Calculated properties

[r2SCAN meta-GGA] cubic In3AlSb4(331) surface [P-43m, #215]: γ_surf = 0.59 J/m²
[r2SCAN meta-GGA] orthorhombic CaAgPO4(112) surface [Cmcm, #63] (remark: perhaps lowered by a distortion): γ_surf = 0.66 J/m²
[r2SCAN+rVV10] tetragonal BaSe3 (barium triselenide) [P-421m, #113], (001) surface: γ_surf = 0.54 J/m²
[r2SCAN meta-GGA] rhombohedral Sr2GaSbO6(01-18) surface [R-3, #148]: γ_surf = 1.51 J/m²
[r2SCAN meta-GGA] YAl [Pm-3m], (210) surface: γ_surf = 1.34 J/m²
[r2SCAN+rVV10] La2SiO5 [C2/c], (10-1) surface (remark: perhaps lowered by a distortion): γ_surf = 0.99 J/m²
[r2SCAN+rVV10] cubic SrTiO3 [Pm-3m], (110) surface: γ_surf = 1.46 J/m²
[DFT (PBEsol)] orthorhombic Sc4O(010) surface [Cmce, #64]: γ_surf = 1.23 J/m²
[r2SCAN meta-GGA] monoclinic Ca2LaFe2GaO8(001) surface [Pm, #6]: γ_surf = 1.20 J/m²
[r2SCAN meta-GGA] rhombohedral Sc2MgO(10-17) surface [R-3m, #166]: γ_surf = 1.20 J/m²
[r2SCAN+rVV10] wurtzite-stannite Ag2HgSnSe4(230) surface: γ_surf = 0.34 J/m²
[r2SCAN+rVV10] LaCu2In2 [P4/nmm], (104) surface: γ_surf = 1.29 J/m²
[r2SCAN meta-GGA] rhombohedral YTiN2(10-14) surface [R-3m, #166]: γ_surf = 1.13 J/m²
[r2SCAN+rVV10] TiSe3 [P21/m], (102) surface: γ_surf = 0.31 J/m²
[r2SCAN meta-GGA] Sc4ZnAl3 [R-3m], (01-18) surface: γ_surf = 1.43 J/m²
[r2SCAN+rVV10] monoclinic Ca4In3Ge4(311) surface [C2/m, #12]: γ_surf = 0.77 J/m²
[r2SCAN meta-GGA] Bi12SiO20 [I23], (310) surface: γ_surf = 0.56 J/m²
[r2SCAN meta-GGA] rhombohedral ScNbNi2Ge2(0001) surface [R3m, #160], non-spin-polarized (remark: may be polar): γ_surf = 1.81 J/m²
[r2SCAN meta-GGA] PrThCo4 [Pmmm], (111) surface: γ_surf = 1.36 J/m²
[DFT (PBEsol)] Sm2Ti2O7 [Fd-3m], (110) surface: γ_surf = 1.13 J/m²
[r2SCAN meta-GGA] rhombohedral ScAsO3(11-20) surface [R3m, #160]: γ_surf = 1.05 J/m²
[r2SCAN+rVV10] SrZn2Sb2 [P-3m1], (0001) surface: γ_surf = 0.46 J/m²
[r2SCAN+rVV10] monoclinic C8N2F4(201) surface [C2, #5]: γ_surf = 0.09 J/m²
[r2SCAN meta-GGA] Re3Rh [P63/mmc], (10-10) surface: γ_surf = 2.76 J/m²
[r2SCAN+rVV10] orthorhombic LaI2Br(011) surface [Cmc21, #36]: γ_surf = 0.23 J/m²
[r2SCAN meta-GGA] LaAg10Al2 [Fmmm], (011) surface: γ_surf = 0.98 J/m²
[r2SCAN meta-GGA] orthorhombic Mo2CoB2(010) surface [Immm, #71], non-spin-polarized: γ_surf = 3.42 J/m²
[r2SCAN meta-GGA] cubic Pd2NbAl(221) surface [Fm-3m, #225]: γ_surf = 1.79 J/m²
[r2SCAN meta-GGA] tetragonal HfVGe(110) surface [I4/mmm, #139]: γ_surf = 2.09 J/m²
[r2SCAN meta-GGA] tetragonal Ba5Ag2Bi(112) surface [I4/mcm, #140] (remark: perhaps lowered by a distortion): γ_surf = 0.38 J/m²
[r2SCAN+rVV10] tetragonal Ba2TeF2(116) surface [I4/mmm, #139]: γ_surf = 0.62 J/m²
[r2SCAN meta-GGA] cubic Mn3GaN (manganese gallium nitride) [Pm-3m, #221], (100) surface: γ_surf = 1.15 J/m²